At the MS2 level, Re3Mo [P-6m2] (remark: doubtful: it includes the strain energy of another functional's geometry) shows a formation enthalpy of 0.1 eV/atom.
At the PET-MAD-S 1.6 (machine-learned potential) level, Ge2NbSiC2Sn2 [P3m1] (2/2 SL) shows a formation enthalpy of 0.5 eV/atom.